Calculated properties

DFT-HSE06 predicts that a Zr dopant on a Hf site adjacent to an Y dopant on a Hf site (Zr_Hf–Y_Hf) in ferroelectric orthorhombic HfO2 (charge 0, spin 1/2, about C1 symmetry, nucleus: O with 3 Hf at 2.13 to 2.25 Å and 1 O at 2.35 Å, with the most spin) (remark: the electron may be partly the host's own) has a principal ¹⁷O hyperfine value (smallest in size) of 38.2 MHz, a principal ¹⁷O hyperfine value (middle in size) of 39.5 MHz, a principal ¹⁷O hyperfine value (largest in size) of -239 MHz and a core-polarization part of the isotropic ¹⁷O hyperfine coupling of 79.4 MHz.
DFT-HSE06 predicts that a Mo dopant on a Zr site (Mo_Zr) in monoclinic ZrO2 in No. 14 (charge 0, spin 1, about C1 symmetry, nucleus: O with 3 Zr at 2.17 to 2.27 Å, 1 Mo at 2.20 Å and 1 O at 2.50 Å, 2.2 Å from the atom with the most spin) has a principal ¹⁷O hyperfine value (smallest in size) of 0.25 MHz, a principal ¹⁷O hyperfine value (middle in size) of -1.53 MHz, a principal ¹⁷O hyperfine value (largest in size) of 5.31 MHz and a core-polarization part of the isotropic ¹⁷O hyperfine coupling of 0.04 MHz.